Compound; Space group; Method; Remark; Hole mass (harmonic mean over directions) [m_e]
ordered Mg0.75Hg0.25O; C2/m, monoclinic; r2SCAN; -; 1.224
BiAlSb2S6; R3m; LDA; doubtful: the gap is so narrow that the bands may be inverted; 0.246